Computed values

- bonshtedtite (Na$_{3}$Fe(CO$_{3}$)(PO$_{4}$)), (001) surface, terminated by NaO over C and O, from the bulk band edges: HSE EA -0.47 eV